## Y6C2O2N (C2/m)
r²SCAN results
elastic constant (C46): -8.6 GPa

## VO(S2O7)(SO4) (P-1)
r2SCAN+rVV10 results
elastic constant (C44): 6.9 GPa
elastic constant (C55): 35.3 GPa
elastic constant (C66): 13.4 GPa
elastic constant (C14): -2.3 GPa
elastic constant (C15): -7.1 GPa
elastic constant (C16): -7.0 GPa

## Mo2Sb3 (C2/m)
r²SCAN results
elastic constant (C46): -11.8 GPa

## La2Ni4AlSi3 (P-4m2)
r²SCAN results
elastic constant (C11): 209 GPa
elastic constant (C12): 66.7 GPa
elastic constant (C13): 102 GPa
elastic constant (C33): 165 GPa
elastic constant (C44): 73.9 GPa
elastic constant (C66): 34.4 GPa

## GaCr2Ti2S8 (Imm2)
r²SCAN results
elastic constant (C44): 48.0 GPa
elastic constant (C55): 47.1 GPa
elastic constant (C66): 34.2 GPa

## La5Mo2O12 (P1)
r2SCAN+U results
elastic constant (C11): 180 GPa
elastic constant (C12): 92.7 GPa
elastic constant (C13): 105 GPa
elastic constant (C22): 234 GPa
elastic constant (C23): 108 GPa
elastic constant (C33): 204 GPa

## Zr3Zn11 (Immm)
r²SCAN results
elastic constant (C44): 85.9 GPa
elastic constant (C55): 73.2 GPa
elastic constant (C66): 90.6 GPa

## Ba3NiC4 (C2/m)
r²SCAN results
elastic constant (C46): 10.6 GPa